We ran r²SCAN on AuIrLi2 in #44 and found that its average volume per atom is 14.2 Å^3/atom.

We ran r²SCAN on LaB3O6 in C2/c and found that its LTC in the direction of easiest heat flow at 300 K from the phonon Boltzmann equation at the r2SCAN level is 10.24 W/(m K), its Λ50 at 300 K (phonon BTE, r2SCAN) is 13.6 nm, its κL (avg., isotopically pure, 300 K, r2SCAN-BTE) is 5.77 W/(m K) and its proportion of heat-carrying phonon scattering due to four-phonon interactions in an r2SCAN BTE calculation at 300 K is 13 %.

We ran Boltzmann equation in PET-OMAD (on a structure that the potential relaxed and DFT didn't) on BiRhS in #29 (temperature: 300) and found that its mean free path above which phonons carry half of the heat at 300 K (Boltzmann transport, machine-learned potential) is 219.6 nm.

We ran r²SCAN on BaP2PbS6 in #7 (remark: without LO-TO splitting) and found that its top zone-centre optical mode is 596 cm-1.